First-principles data

Formula & Symmetry & System & Functional & Remark & Result \\
\hline
bilayer of a-Al₂O₃ on top of a-InGa₃Zn₂O₈ & - & O atom (bonded to 3 Al at 1.74 to 1.89 Å; 2.5 Å from the defect's centre; 5.1 Å into the amorphous Al2O3 from the interface) at an O vacancy (charge 0; 5.2 Å into the amorphous Al2O3 from the interface) in a stack & HSE & one small model of the interface & ground-state IAO charge of O -0.90 e \\
reactant adduct in the vapor-phase ligand-exchange step MoCl₄ + AlH(CH₃)₂ → MoHCl₃ + Al(CH₃)₂Cl & - & in the S = 1 spin state & ωB97M-V//ωB97X-D3(BJ) & not checked against measurements & relative enthalpy at 298 K (vs. separated reactants) -50.0 kJ mol⁻¹ \\
gas-phase dissociation SnCl4(OMe2)⁻ (in loosely held pieces) → SnCl3(OMe2)⁻ (as loosely held pieces) + Cl & - & - & ωB97M-V//ωB97X-D3(BJ) & not checked against measurements & fragmentation energy at 0 K 1.87 eV \\
isolated Cu adatom on a pseudomorphic Ni monolayer on Ru(0001) & - & - & r2SCAN+rVV10 & this method missed its lab check on metal adatoms; the program warned about an electronic state; the added element's arrangement is assumed & Eb of the adatom relative to the free atom (negative = bound) -3.360 eV \\
GaN:Ge (P6₃mc) with [Ge] = 9.2×10²⁰ cm⁻³ (2.08% of Ga sites) & - & non-SOC calculation, ordered array of neutral impurities, host at its undoped r2SCAN lattice constants & TASK on r2SCAN geometries & not checked against measurements & doped-to-undoped band velocity ratio at the Fermi surface, corrected for supercell band folding 1; Bloch character of the unfolded band at the Fermi energy 97 %; contribution of germanium orbitals to the band on the Fermi surface (FS) 2.4 %; site-projected band weight at the Fermi surface (replaced atom, before doping) 0.8 % \\
reaction SiBr₃I(g) + e⁻ → SiBr₃⁻(g) + I(g) & - & - & r2SCAN-D4//ωB97X-D3(BJ) & not checked against measurements & 0 K thermochemical limit for the reaction -0.08 eV \\
gaseous SiH(CF3) & - & name: hydrido(trifluoromethyl)silicon & ωB97M-V//ωB97X-D3(BJ) & - & energy change on structural relaxation of the cation after vertical ionization -0.51 eV; energy change of the anion on relaxation from the neutral geometry -0.11 eV \\
diamond cubic Si & No. 227 & defect pair of a Cl interstitial defect and S on a lattice site, charge 0, spin 1/2, about Cs symmetry, nucleus: Si with 4 Si at 2.35 to 2.36 Å, 5.61 Å from the atom with the most spin, mean of 2 alike & DD-PBE0 on HSE06 geometries & the isotropic part lacks core polarization & Fermi-contact hyperfine coupling a for silicon-29 -35.5 MHz; ²⁹Si anisotropic hyperfine parameter b (with A∥ = a + 2b) -1.75 MHz \\